[BEEF-vdW + harmonic transition-state theory on rescaled rev-vdW-DF2 geometries and vibrations] outward transport of carbon atoms at the ScSi (010) facet terminated by scandium, axes c < a < b, 1.7 C atoms/nm², from its most stable site 2.15 to 4.3 Å deep to that up to 2.15 Å deep (remark: not checked against measurements; run without spin, though it may be magnetic): log10 of the rate constant in s⁻¹ (200 °C) = -3.4, log10 of the rate constant in s⁻¹ (300 °C) = -0.6, log10 of the rate constant in s⁻¹ (400 °C) = 1.4
[BEEF-vdW + harmonic transition-state theory on rescaled rev-vdW-DF2 geometries and vibrations] inward diffusion of H at the stepped Rh(211) surface, the most weakly bound atom of an adsorbed layer of 9.9 H atoms/nm² (7 per cell), with the others left on the surface, from its most stable site on the surface to that up to 2.15 Å deep, no tunneling (remark: not checked against measurements; the saddle leads to a state with another adatom moved): log10 of the rate constant in s⁻¹ (200 °C) = 5.1, log10 of the rate constant in s⁻¹ (300 °C) = 6.5, log10 of the rate constant in s⁻¹ (400 °C) = 7.4
[BEEF-vdW + harmonic transition-state theory on rescaled rev-vdW-DF2 geometries and vibrations] outward diffusion of N at the Si/Ti-terminated Ti5Si3(0001) surface, 2.1 N atoms/nm², from its most stable site up to 2.15 Å deep to that on the surface (remark: not checked against measurements): log10 of the rate constant in s⁻¹ (200 °C) = -9.4, log10 of the rate constant in s⁻¹ (300 °C) = -5.5, log10 of the rate constant in s⁻¹ (400 °C) = -2.7
[transition-state theory on r²SCAN+rVV10] a-MgSiO3, reaction Mg-O + NH3 → Mg-NH2 + H-O of one molecule with one Mg-O bond, one representative site: d(Mg–O) = 1.96 Å, attacked Mg neighbors 4 O, leaving O neighbors 1 Si + 3 Mg, ∠Mg–O–X = 90°, 95°, 156° from this bond (remark: not checked against measurements; a learned potential made the glass; other bonds change too; the search is unsure in glasses with a metal; the attacked bond doesn't fully break; no tunnelling or back reaction): log10 of the rate constant in s⁻¹ (once the molecule is beside the bond, 400 °C) = 3.8, log10 of the rate per bond in s⁻¹ (in equilibrium with the gas at 1 bar, 400 °C) = -11.2, log10 of the rate constant in s⁻¹ (once the molecule is beside the bond, 900 °C) = 8.1, log10 of the rate per bond in s⁻¹ (in equilibrium with the gas at 1 bar, 900 °C) = -4.1
[r²SCAN+rVV10 + harmonic transition-state theory on rescaled rev-vdW-DF2 geometries and vibrations] inward diffusion of C at the stepped Ru(10-15) surface, 1.0 C atoms/nm², from its most stable site on the surface to that up to 2.15 Å deep (remark: the same calculation in rev-vdW-DF2 missed its lab check; a lower route may have been missed): log10 of the rate constant in s⁻¹ (200 °C) = 2.6, log10 of the rate constant in s⁻¹ (300 °C) = 4.4, log10 of the rate constant in s⁻¹ (400 °C) = 5.6
[rev-vdW-DF2 + harmonic transition-state theory] inward migration of oxygen at the Al/Ru-terminated (110) surface of RuAl, 1.3 oxygen atoms nm⁻², surface to subsurface (depth ≤ 2.15 Å), most stable site in each region (remark: not checked against measurements): log10 of the rate constant in s⁻¹ (200 °C) = -8.8, log10 of the rate constant in s⁻¹ (300 °C) = -5.0, log10 of the rate constant in s⁻¹ (400 °C) = -2.3
[rev-vdW-DF2 + harmonic transition-state theory] inward diffusion of N at the Al-terminated Al3Ti(110) surface, 1.4 N atoms/nm², from its most stable site on the surface to that up to 2.15 Å deep (remark: not checked against measurements): log10 of the rate constant in s⁻¹ (200 °C) = 3.4, log10 of the rate constant in s⁻¹ (300 °C) = 5.1, log10 of the rate constant in s⁻¹ (400 °C) = 6.3
[transition-state theory on r²SCAN+rVV10] hydrogenated amorphous carbon with 36 atomic percent hydrogen (simulated as C96H54), reaction C=C + NH3 → C(NH2)-CH of one molecule with one C=C bond, at one 1.36 Å bond picked for a low transition state, with the attacked C bonded to 3 C, and the double bond's other C to 3 C at angles of 117° and 124° to the bond (remark: not checked against measurements; the glass is a bond-switching model; may be several orders of magnitude too high; no tunnelling or back reaction): log10 of the rate constant in s⁻¹ (once the molecule is beside the bond, 25 °C) = -5.0, log10 of the rate per bond in s⁻¹ (in equilibrium with the gas at 1 bar, 25 °C) = -23.9